Simulation summary

- Mg2Pt2Zn3 (C2/m): r2SCAN average Mg Bader charge 1.60 e, average Pt Bader charge -1.80 e, average Zn Bader charge 0.13 e
- BaRhGa4 (Pmma): r2SCAN average Ba Bader charge 1.21 e, average Rh Bader charge -1.09 e, average Ga Bader charge -0.03 e
- Ca10(CO3)(PO4)6 (P1): r2SCAN average Ca Bader charge 1.66 e, average C Bader charge 2.37 e, average P Bader charge 3.86 e, average O Bader charge -1.56 e
- Sc3Co4Ga2 (C2/m): r2SCAN average Sc Bader charge 1.52 e, average Co Bader charge -0.86 e, average Ga Bader charge -0.57 e